We ran HSE on a complex of an As-on-Si substitution and a Zr-on-Si substitution in alpha-quartz silicon dioxide (spin magnetic moments of 1 and 0 μB in charge states 0 and -1, respectively) (remark: one charge is never the lowest (negative U); such energies were too low in their lab check) and found that its Eem for electron capture at q = 0 (vertical, if radiative) is 2.02 eV, its vertical electron photoionization energy of the defect in charge state -1 is 5.87 eV, its vertical luminescence energy for valence-band hole capture, initial defect charge -1 is 1.95 eV and its vertical absorption energy for exciting a valence band electron to the defect at charge 0 is 5.81 eV.